Simulation summary

formula  system  method  remark  result
amorphous indium gallium zinc oxide with an atomic ratio of In:Ga:Zn = 1:3:6  O atom (bonded to 3 Ga; 2.92 Å from the defect) at an O vacancy holding one H (charge +1; as H on metal; the missing O was bonded to 1 Ga and 3 Zn; nearest metals Ga at 1.7 Å, Zn at 2.1 Å, Zn at 2.4 Å, Zn at 2.8 Å and Zn at 3.3 Å)  r²SCAN  not checked against measurements; a learned potential made the glass; without the cell's charged background, about 0.2 eV higher per unit of positive charge; with the core hole its sign may differ  initial-state ΔBE(O 1s) vs. the O mean in the defect-free film 0.75 eV; initial-state contribution to the O 1s binding energy shift, referenced to the same atom with no defect present -0.01 eV
noncentrosymmetric orthorhombic Pca2₁ polymorph of Hf0.5Zr0.5O2  (111)-oriented film at +1% epitaxial strain, biaxial, one Hf16Zr16O64 special quasirandom structure, uniform switching through the Pbcm phase, oxygen ions passing through the cation planes  r2SCAN+rVV10  -  saddle-point volume per cation site 33.25 Å^3; calculated energy gap (at the transition state) 4.6 eV